In experiments on Si (Fd-3m), the defect level above the valence band is 0.4 eV (for Fe, donor) and the defect level below the conduction band is 0.75 eV (for Fe, donor, optical absorption or photoconductivity).
Q: What does HSE06 give for a Fe substitutional in diamond cubic Si (space group Fd-3m) (remark: less sure for a partly filled d or f shell; this method missed its lab check)?
A: The (+/0) CTL above the VBM is 0.14 eV and the (+/0) CTL below the CBM is 1.00 eV.

Task: estimate the harmonic transition-state theory on optB88-vdW//rev-vdW-DF2 result for bond scission in (CH3)2NNH2* to give N(CH3)2* and NH2* on Mo(110) with a pre-existing CO adlayer of density 10.7 nm⁻² (in-plane cell area 1.12 nm²) (remark: the same calculation in rev-vdW-DF2 missed its lab check on clean surfaces' barriers; any barrier to entering the layer is left out; may be too fast, as any rise to the separated fragments isn't counted).
Answer: log₁₀ of the reaction probability per gas-surface collision at 300 °C, without blocking by the layer -5.2

Task: estimate the HSE06 result for Co on Ti's site in anatase TiO2 (space group I41/amd) (charge -1, spin 2, about Cs symmetry, nucleus: O with 2 Ti at 1.92 to 1.93 Å and 1 Co at 1.96 Å, 1.96 Å from the atom with the most spin).
Answer: p-orbital spin population in the atom's PAW sphere 0.141 electrons

Task: estimate the HSE06 result for In on Ge's site next to In on Ge's site in diamond-cubic Ge (space group Fd-3m) (net spin 0 μB at charge 0 and 1 μB at charge -1) (remark: the pair isn't bound at some charges; such values missed their lab check).
Answer: emission FWHM at 0 K for electron capture in charge state 0 0.12 eV and PL band width W(0 K) for hole capture by the -1 state 0.09 eV

Q: What does BEEF-vdW on rev-vdW-DF2 geometries give for an ordered monolayer of the amine C6H7N (R-NH2 → RNH2*, R = phenyl) on uncoated AlN(10-10) substrate (coverage 3.24 molecules nm⁻², 1 per surface cell) (remark: this kind of calculation missed its lab check; such changes were mostly too negative; protons moved, so the layer isn't quite the equation's product)?
A: The ΔΦ (vacuum level shift, no band bending) is -0.70 eV.

Q: What does ωB97M-V/C-PCM//B3LYP-D4 give for the silicon nitride wet-etch step in which aqueous HF with HCl breaks the Si-N bond of the model cluster Si(NH2)F2-N(SiH3)2 (1 M pre-complexed etchant, +3 explicit H2O, associative route) (remark: this method missed its lab check; a structure keeps a stray imaginary mode)?
A: The relative free energy ΔG of the Si–N bond-breaking transition state TS5 at 25 °C (separated reactants taken as zero) is -57.4 kJ mol⁻¹.

Task: estimate the HSE06 result for an N vacancy near the Si3N4/Al0.25Ga0.75N interface, polar faces of Al0.25Ga0.75N (5.9-Å depth in Al0.25Ga0.75N relative to interface 2, (000-1) (N-polar) Al0.25Ga0.75N face adjoining Si3N4, bonded to 2 Al plus 2 Ga atoms) (remark: one site in one model; this method missed its lab check).
Answer: (0/-1) charge transition level above the a-Si3N4 VBM 3.18 eV and trap level (0/-1) below E_C of a-Si3N4 1.26 eV

Q: What does harmonic transition-state theory on RPBE//rev-vdW-DF2 give for the reaction CH3C* → CH3* + C* on Al/Cu-terminated η2-CuAl(001) (axes b < c < a)?
A: The log10 k_fwd (s⁻¹) at 200 °C is -6.4, the log10 k_fwd (s⁻¹) at 300 °C is -3.0, the log10 k_fwd (s⁻¹) at 400 °C is -0.7 and the log10 of the site-normalized backward rate constant in s⁻¹ at unit coverages, 300 °C is -2.0.